formula; theory; closest Hf(ads)–N(surf) contact [Å]; shortest hafnium-hafnium bond from adsorbate to surface [Å]; closest C(ads)–Hf(surf) contact [Å]; closest Cl(ads)–Hf(surf) contact [Å]; r_max(Hf–C), adsorbate-internal bonds [Å]; longest intra-adsorbate C-C bond length [Å]
Hf(cyclo[CCHCHCHCH])CpCl2 adsorbed on Hf/N-terminated HfN(100); rev-vdW-DF2; 2.29; 3.10; 2.34; 2.53; 2.55; 1.46